Calculated properties

phonons alone in r²SCAN, at 300 K run on MgPd2Cd2 (I4/mmm) finished: electron MFP at room temperature from r²SCAN = 15.3 nm
phonons alone in r²SCAN, at 300 K run on CdIn₂Y (P4/mmm, tetragonal) finished: electron MFP at room temperature from r²SCAN = 15.6 nm
phonons alone in r²SCAN, at 300 K run on AsKPt (P2₁3, cubic) finished: electron MFP at room temperature from r²SCAN = 9.6 nm
phonons alone in r²SCAN, at 300 K run on NSiTi₂ (P6₃/mmc, hexagonal) finished: electron MFP at room temperature from r²SCAN = 10.4 nm
phonons alone in r²SCAN, at 300 K run on CuSe (F4̄3m, cubic) finished: electron MFP at room temperature from r²SCAN = 5.2 nm
phonons alone in r²SCAN, at 300 K run on Sc2MgOs (P4/mmm) finished: electron MFP at room temperature from r²SCAN = 15.8 nm
phonons alone in r²SCAN, at 300 K run on NbO₃Ra (Pm3̄m, cubic) finished: electron MFP at room temperature from r²SCAN = 13.7 nm
phonons alone in r²SCAN, at 300 K run on H₂MgY₂ (I4/mmm, tetragonal) finished: electron MFP at room temperature from r²SCAN = 8.2 nm
phonons alone in r²SCAN, at 300 K run on InNi₂Sb (P6̄m2, hexagonal) finished: electron MFP at room temperature from r²SCAN = 12.8 nm
phonons alone in r²SCAN, at 300 K run on Mo₄NbTi (P4/mmm, tetragonal) finished: electron MFP at room temperature from r²SCAN = 13.1 nm
phonons alone in r²SCAN, at 300 K run on H₄Li₄Rh (I4/m, tetragonal) finished: electron MFP at room temperature from r²SCAN = 14.1 nm
phonons alone in r²SCAN, at 300 K run on LaMgPd (P6̄2m, hexagonal) finished: electron MFP at room temperature from r²SCAN = 3.6 nm
phonons alone in r²SCAN, at 300 K run on LuPd₂Pt (P4/mmm, tetragonal) finished: electron MFP at room temperature from r²SCAN = 17.3 nm
phonons alone in r²SCAN, at 300 K run on Ir2TaAl (I4/mmm) finished: electron MFP at room temperature from r²SCAN = 11.6 nm
phonons alone in r²SCAN, at 300 K run on MgPdAs (F-43m) finished: electron MFP at room temperature from r²SCAN = 4.7 nm
phonons alone in r²SCAN, at 300 K run on CsSb₂Zn₂ (I4/mmm, tetragonal) finished: electron MFP at room temperature from r²SCAN = 8.0 nm
phonons alone in r²SCAN, at 300 K run on Li2PdPt (R-3m) finished: electron MFP at room temperature from r²SCAN = 29.3 nm
phonons alone in r²SCAN, at 300 K run on β-MgPd3 (Pm-3m) finished: electron MFP at room temperature from r²SCAN = 15.0 nm
phonons alone in r²SCAN, at 300 K run on LiPd₃Sc (Cmmm, orthorhombic) finished: electron MFP at room temperature from r²SCAN = 24.1 nm
phonons alone in r²SCAN, at 300 K run on WP (P-6m2) finished: electron MFP at room temperature from r²SCAN = 10.7 nm
phonons alone in r²SCAN, at 300 K run on Ga₃Ta (I4/mmm, tetragonal) finished: electron MFP at room temperature from r²SCAN = 22.2 nm
phonons alone in r²SCAN, at 300 K run on P₃Sn₄ (R3̄m, rhombohedral) finished: electron MFP at room temperature from r²SCAN = 9.7 nm
phonons alone in r²SCAN, at 300 K run on C₃UZr₂ (Immm, orthorhombic) finished: electron MFP at room temperature from r²SCAN = 8.3 nm
phonons alone in r²SCAN, at 300 K run on GeLi₂Zn (P6₃/mmc, hexagonal) finished: electron MFP at room temperature from r²SCAN = 19.0 nm
phonons alone in r²SCAN, at 300 K run on B₄SSc₃ (P6̄m2, hexagonal) finished: electron MFP at room temperature from r²SCAN = 9.8 nm
phonons alone in r²SCAN, at 300 K run on N₂SSc₃ (P6₃/mmc, hexagonal) finished: electron MFP at room temperature from r²SCAN = 12.6 nm
phonons alone in r²SCAN, at 300 K run on Heusler Cu₂InLu finished: electron MFP at room temperature from r²SCAN = 10.7 nm
phonons alone in r²SCAN, at 300 K run on B₂MoNi (Amm2, orthorhombic) finished: electron MFP at room temperature from r²SCAN = 5.5 nm
phonons alone in r²SCAN, at 300 K run on Ir₂KP₂ (I4/mmm, tetragonal) finished: electron MFP at room temperature from r²SCAN = 12.3 nm
phonons alone in r²SCAN, at 300 K run on B₂HfMo (Amm2, orthorhombic) finished: electron MFP at room temperature from r²SCAN = 25.1 nm
phonons alone in r²SCAN, at 300 K run on Mg2Be2As3 (R-3m) finished: electron MFP at room temperature from r²SCAN = 6.1 nm
phonons alone in r²SCAN, at 300 K run on epsilon-H₂Ti finished: electron MFP at room temperature from r²SCAN = 7.6 nm